Simulation summary

Formula; Symmetry; System; Functional; Remark; Defect formation energy [eV]
CaSn2S4; Ama2, #40; neutral S vacancy (2-fold site), relative to the pure elements, supercell of 28 atoms; DFT (r2SCAN); -; 0.73
NbMo5Ir2; P-4m2, #115; neutral Nb vacancy, relative to the pure elements, supercell of 32 atoms; MACE-MPA-0 (machine-learned potential); -; 2.87
Hf6SiBi2; P31m, #157; neutral Bi vacancy, relative to the pure elements, supercell of 27 atoms; DFT (PBEsol); -; 3.10
MgZn2Se2Te; P3m1, #156; neutral Zn vacancy (site 2 of 4), relative to the pure elements, supercell of 48 atoms; DFT (PBEsol); doubtful; 2.55
In5Ga3Te8; I4/mmm, #139; neutral In vacancy (site 2 of 2), relative to the pure elements, supercell of 32 atoms; r²SCAN+SOC; doubtful: it includes the strain energy of another functional's geometry; 0.62
SrLaSi4; I-4m2, #119; neutral Sr vacancy, relative to the pure elements, supercell of 30 atoms; MACE-MPA-0 (machine-learned potential); -; 2.73
Zr2V3W; R-3m, #166; neutral antisite Zr on the vanadium sublattice, relative to the pure elements, supercell of 24 atoms; DFT (PBEsol); -; 0.77
Ti8C3N2; C2/m, #12; neutral C vacancy (site 1 of 2), relative to the pure elements, supercell of 26 atoms; DFT-LDA; doubtful: it includes the strain energy of another functional's geometry; 2.58
CaMg2S3; Immm, #71; neutral interstitial Cu atom, relative to the pure elements, supercell of 30 atoms; PET-OMat-S (machine-learned potential); -; 2.12
BaLa5S8; I-4, #82; neutral antisite Ba on the La sublattice (site 1 of 2), relative to the pure elements, supercell of 28 atoms; hybrid DFT (HSE06); doubtful: it includes the strain energy of another functional's geometry; -0.21
In4GaAl2N7; Cm, #8; neutral antisite Ga on the In sublattice (site 3 of 4), relative to the pure elements, supercell of 28 atoms; DFT (PBEsol); -; -1.10
Ru2PtCuAl2; Cmmm; neutral Ru-on-Cu antisite, 24-atom cell, from the pure elements; DFT (r2SCAN); -; 0.55
Ti2Pd2GaBi; I-42d, #122; neutral antisite Pd on the Bi sublattice, relative to the pure elements, supercell of 24 atoms; DFT (PBEsol); -; 1.89
Y3CoAl3Si2; P31m, #157; neutral antisite Co on the Al sublattice, relative to the pure elements, supercell of 27 atoms; vdW-DF-cx; doubtful: it includes the strain energy of another functional's geometry; 1.25
YTa2Ni9; R-3m; neutral Ta vacancy, 36-atom cell, from the pure elements; optB86b-vdW; doubtful: it includes the strain energy of another functional's geometry; 2.50
BaMg8Al4; I4/mmm; neutral Al-on-Mg antisite (10-fold site), 52-atom cell, from the pure elements; PET-MAD-S 1.6 (machine-learned potential); -; -0.02